hybrid DFT (HSE06) predicts that a neutral Va_Ni center in Pt2NiCu5 [Pbam] (32-atom cell) has a density of states within about 0.4 eV of the Fermi level of 0.340 states/eV per atom.
hybrid DFT (HSE06) gives a Zn_In center in Hf3Rh2In3 [P31m] (1 in 18) a density of states within about 0.4 eV of the Fermi level of 0.351 states/eV per atom.
DFT-PBEsol gives a neutral O_i center in CoPd6Zn [P4/mmm] (32-atom cell) a density of states within about 0.4 eV of the Fermi level of 1.100 states/eV per atom, a spin polarisation near the Fermi level of -34.92 % and a largest spin moment on one atom of 2.082 μB.
DFT-PBEsol gives a neutral Va_U center in a sheet of UNI (24-atom cell) (remark: doubtful) a density of states within about 0.4 eV of the Fermi level of 1.377 states/eV per atom and a spin polarisation near the Fermi level of 88.84 %.